KH₄F₅ (I4₁/a, #88) was studied in r²SCAN, where its static permittivity equals 3.8.
Electrons in BaAl(BO3)F2 (P-62c) was studied in r2SCAN with spin–orbit coupling, where its Seebeck coefficient at 600 K (doping 1e+18 per cm³) equals -482 μV/K, its Seebeck coefficient at 600 K (doping 1e+19 per cm³) equals -287 μV/K and its Seebeck coefficient at 600 K (doping 1e+20 per cm³) equals -116 μV/K.
Within r2SCAN+rVV10 and r2SCAN, Ge₄SiS₆ (Cc, #9) is found to have an electron Frohlich coupling of 1.35, an electron polaron binding of 40 meV, an electron polaron mass of 1.2 m_e, a hole Frohlich coupling of 1.49, a hole polaron binding of 45 meV and a hole polaron mass of 1.6 m_e.
Within r²SCAN, lanthanum dicyanamide (Cmcm, #63) is found to have a strongest Raman line of 2298 cm-1, a strongest Raman line percent of area of 17, a strongest Raman line efficiency of 320 ×10⁻⁹ per cm per sr, a total Raman efficiency of 1800 ×10⁻⁹ per cm per sr and a mean electronic permittivity of 2.98.
ordered Mg₀.₂₅Cd₀.₅Zn₀.₂₅O (Imma, #74) was studied in r²SCAN, where its electron Frohlich coupling equals 1.03, its electron polaron binding equals 66 meV, its electron polaron mass equals 0.25 m_e, its hole Frohlich coupling equals 2.50, its hole polaron binding equals 164 meV and its mean longitudinal polar phonon equals 63 meV.
Within r2SCAN with spin–orbit coupling, electrons in AgHg2BSe4 (I-4) (remark: The undoped crystal's own electrons and holes change the coefficient by 10 μV/K or more up to 10¹⁸ per cm³ at 600 K and up to 10¹⁹ at 900 K, and the second set's often at heavier doping and lower temperature too. Those values hang on the gap, and on giving electrons and holes the same relaxation time. r2SCAN usually makes a gap too narrow. HSE06 gives these bands a gap of 0.59 eV) is found to have a Seebeck coefficient at 600 K (doping 1e+18 per cm³) of -108 μV/K and a Seebeck coefficient at 600 K (doping 1e+19 per cm³) of -91 μV/K.
Holes in BaAgAuSe₂ (Cmme, #67) was studied in r2SCAN with spin–orbit coupling (remark: The undoped crystal's own electrons and holes change the coefficient by 10 μV/K or more up to 10¹⁸ per cm³ at 900 K, and the second set's often at heavier doping and lower temperature too. Those values hang on the gap, and on giving electrons and holes the same relaxation time. r2SCAN usually makes a gap too narrow. HSE06 gives these bands a gap of 1.26 eV), where its Seebeck coefficient at 300 K (doping 1e+18 per cm³) equals 397 μV/K, its Seebeck coefficient at 300 K (doping 1e+19 per cm³) equals 207 μV/K and its Seebeck coefficient at 300 K (doping 1e+20 per cm³) equals 67 μV/K.
Zn4MnTe5 (I-4) was studied in r2SCAN+rVV10, where its isochoric specific heat at 298 K equals 0.252 J/(g K).